Ca-Mg-In compound CaMg₂In₃ in P6₃/mmc, #194 / r2SCAN / permittivity at 633 nm (ε1): -26 / permittivity at 633 nm (ε2): 22
Cu₂AsSeS₂ in Cmc2₁, #36 / r2SCAN / permittivity at 633 nm (ε1): 8.0 / permittivity at 633 nm (ε2): 2.5
strontium zinc silicide (Sr₂ZnSi) in P2₁/m, #11 / r2SCAN / permittivity at 633 nm (ε1): 0.08 / permittivity at 633 nm (ε2): 15
Ba-In-Sn compound BaInSn in P6̄m2, #187 / r2SCAN / permittivity at 633 nm (ε1): 3.2 / permittivity at 633 nm (ε2): 20
strontium lanthanum nitride (SrLa₅N₆) in C2/m, #12 / r2SCAN / permittivity at 633 nm (ε1): 5.1 / permittivity at 633 nm (ε2): 3.7
BaCu2P2 in I4/mmm / r2SCAN / permittivity at 633 nm (ε1): 11 / permittivity at 633 nm (ε2): 14
Mg-Pd-Zn compound Mg₂Pd₂Zn₃ in C2/m, #12 / r2SCAN / permittivity at 633 nm (ε1): -6.4 / permittivity at 633 nm (ε2): 16
Ca-Pd-In-Al compound Ca₂Pd₅InAl₂ in P4/mbm, #127 / r2SCAN / permittivity at 633 nm (ε1): -11 / permittivity at 633 nm (ε2): 12